Simulation summary

CNH₂ on C/Rh(111) at an C precoverage of 4.0 atoms/nm² (1.01 nm² cell) was studied in r2SCAN+rVV10//rev-vdW-DF2 (remark: the same calculation in rev-vdW-DF2 missed its lab check on clean surfaces; the slab's lower magnetic state isn't used), where its E_form (ref. CH₄(g), NH₃(g), H₂(g)) equals 0.92 eV and its adsorption energy penalty vs. the clean surface (positive = weaker binding) equals 0.25 eV.

CHCHCHC adsorbed on Ru(0001) precovered with 11.8 O per nm² (1.02 nm² cell) was studied in optB88-vdW//rev-vdW-DF2 (remark: the same calculation in rev-vdW-DF2 missed its lab check on clean surfaces), where its formation energy relative to CH₄(g) and H₂(g) equals 5.56 eV and its adsorption energy penalty vs. the clean surface (positive = weaker binding) equals 2.35 eV.